DFT results

[r²SCAN+rVV10] MgCdS₂ in Pmmn, Se atom occupying a S lattice site (next to 4 Cd and 2 Mg), 1 in 16: theoretical widest gap in the density of states around E_F = 1.655 eV, theoretical energy gap between occupied and unoccupied states = 1.655 eV
[PET-MAD-S 1.6 (machine-learned potential)] As₁₀Te₃ in R-3m, neutral missing As atom (site 1 of 5), 52-atom cell, As-rich (remark: doubtful: it includes the strain energy of another functional's geometry): E_form = 1.08 eV
[r²SCAN+D3(BJ)] α-Sr2VO4 in I4/mmm, Na substituting for Sr, 1 in 10 (remark: doubtful: it includes the strain energy of another functional's geometry): substitutional energy = 2.82 eV
[DFT-PBEsol] LiSrBO₃ in P2₁/c: formation energy = -2.70 eV atom⁻¹
[optB86b-vdW] Ca₂RuZn₃ in R-3m, Na atom occupying a Ca lattice site, 1 in 8 (remark: doubtful: it includes the strain energy of another functional's geometry): substitutional energy = 0.77 eV
[PET-OMat-S (machine-learned potential)] Co3Ni8 in C2/m: bulk elastic modulus = 194 GPa
[DFT-PBEsol] ZnCdTe2 in P3m1, In substituting for Cd (site 2 of 3), 16.7% In (remark: doubtful): total spin moment m_s of the cell = 0.110 μB, largest on-site spin moment = 0.024 μB
[r²SCAN+SOC] Hf₂Zr₂NbN₅ in I4mm, (1 1 0)-oriented surface, 4.5 Å film (remark: doubtful: it includes the strain energy of another functional's geometry): E_surf = 1.56 J m⁻²
[PET-MAD-S 1.6 (machine-learned potential)] BaGaAl in P4/nmm, neutral Ga on the Al site, 24-atom cell, from the pure elements: E_form = -0.16 eV
[DFT-PBEsol] SrS₃, (100)-oriented slab, about 13 Å thick, with O for the outermost S (remark: doubtful: the cells may differ in a second way, such as a distortion that only some of them made, so their differences needn't come from the stated change): ionization energy = 4.55 eV
[HSEsol] Hf₂Ge in I4/mcm, Pd atom occupying a Ge lattice site, 25% Pd: density of states within about 0.4 eV of the Fermi energy = 0.506 states/eV per atom
[DFT-HSE06] AlNbO₄ in P2: theoretical widest gap in the density of states around E_F = 4.775 eV, theoretical energy gap between occupied and unoccupied states = 4.775 eV
[HISS] Sc₃In₂Al₃N₈ in R3m: theoretical widest gap in the density of states around E_F = 2.511 eV, theoretical energy gap between occupied and unoccupied states = 2.511 eV
[DFT-PBEsol] Na2ZnSiSe4 in I-4, (100) surface, 13.3 Å film: theoretical minimum direct band gap = 2.254 eV
[DFT (LDA)] Ge₅SiC in Imm2: density of states within about 0.4 eV of the Fermi energy = 0.111 states/eV per atom
[vdW-DF2] ScTi₂Co₃ in P4/mmm, (1 0 1)-oriented surface, 11.3 Å film: density of states within about 0.2 eV of the Fermi energy = 1.058 states/eV per atom, largest on-site spin moment = 0.799 μB
[DFT (LDA)] NiZn₅ in Amm2: theoretical bandgap energy = 0.00 eV
[DD-RSH-CAM] CaZrNbVO8 in I-4m2: theoretical bandgap energy = 5.86 eV
[SevenNet-l3i5 (machine-learned potential)] In₂PSb in P-1, Te atom occupying a P lattice site (6-fold site), 1 in 9: substitutional energy = -0.66 eV
[SevenNet-0 (machine-learned potential)] SrPdP in P-6m2 (remark: without LO-TO splitting): top zone-centre optical mode = 198 1/cm
[WC] SnGePb₃Si₃ in Cm (remark: doubtful: it includes the strain energy of another functional's geometry): mixing enthalpy with respect to P-42m SnGeSi₆ and P-42m SnGePb₆ = 148.1 meV atom⁻¹
[DFT-PBEsol] Cu₅Al₂Si in I4/mmm, (1 0 0)-oriented surface, 9.4 Å film: work function Φ = 4.59 eV
[DFT (LDA)] In2SSe2, As substituting for Se (site 1 of 2) in a sheet, 1 in 8 (remark: doubtful): electron affinity = 5.65 eV
[DFT-HSE06] In₇PAs₄Sb₂ in R3m: theoretical energy gap between occupied and unoccupied states = 0.102 eV